DFT results

According to PET-OMAD-S (machine-learned potential), ordered Mg₀.₅Hg₀.₅Se₀.₅Te₀.₅ (space group R3m) has an elastic constant C44 of 9.18 GPa, a Poisson's ratio (Hill average) of 0.381, a longitudinal speed of sound in a polycrystal of 3.049 km/s, a transverse speed of sound in a polycrystal of 1.339 km/s and an elastic Debye temperature of 144.0 K.